When the band of the bend of OH bonded to two Zn (the lower in wavenumber of 2 such; one mode per cell) at the reacting site after the step O-HfCl3* + H2O → O-HfCl2(OH)* + HCl (earlier: HfCl4 binds at O-H and loses Cl as HCl) on amorphous InGaZnO<sub>4</sub> surface with 6.9 OH groups per nm² (computational cell 1.2 nm² in area) is calculated with DFT-PBEsol (remark: not checked against measurements; one small patch, and a learned potential made the glass; other bonds also changed, which the equation doesn't show; the product may have lower forms; less sure, as it couples to atoms that were held; rough, from few k-points), the integrated IR absorption intensity per cell, summed over both in-plane polarisations is 100 km/mol. We ran r²SCAN+rVV10 on the band of the O-H stretch of weakly hydrogen-bonded OH bonded to Si (the 2nd highest in wavenumber of 3 such; one mode per cell) at the reacting site after the step Zr-O-H* + HfCl4 → Zr-O-HfCl3* + HCl (earlier: ZrCl4 binds at O-H and loses Cl as HCl, then H2O replaces the grafted group's Cl with OH, releasing HCl (three times)) on α-cristobalite SiO2(101) with 4.9 single silanols per nm² (1.6 nm² cell) (remark: not checked against measurements; the product may have lower forms) and found that its infrared intensity I<sub>⊥</sub> (per cell, field perpendicular to the surface plane) is 170 km/mol. When the band of the bend of NH bonded to two Si (mixed with the antisymmetric Si-N stretch of NH bonded to two Si; one mode per cell) at the reacting site after the step O-H* + SiMe3(NMe2) → O-SiMe3* + HNMe2 on (0001)-oriented β-Si<sub>3</sub>N<sub>4</sub> with 6.0 OH and 6.0 NH surface species per nm² (computational cell 1.5 nm² in area) is calculated with DFT-PBEsol (remark: not checked against measurements; the product may have lower forms; rough, from few k-points), the integrated IR absorption intensity per cell, summed over both in-plane polarisations is 270 km/mol. When the band of the wag of BH2 bonded to Ge and Si (one mode per cell) at the reacting site after the step BH3(g) + H* → BH2* + H2(g) (at a surface Ge atom next to Si) on H-covered Si(001)-2×1 (2.4 nm² cell) is calculated with rev-vdW-DF2 (remark: not checked against measurements; the product may have lower forms), the infrared intensity I<sub>⊥</sub> (per cell, field perpendicular to the surface plane) is 1.9 km/mol.